Compound; Case; Theory; Remark; ¹⁷O C_Q [MHz]
amorphous InGaZnO4 generated with a cooling rate of 3 K/ps; O atom (bonded to 1 In, 2 Ga and 1 Zn at 1.93 to 2.28 Å), quenched, defect-free, sample ID 3; r²SCAN with semicore states; "such values missed their lab check; a learned potential made the glass"; 3.45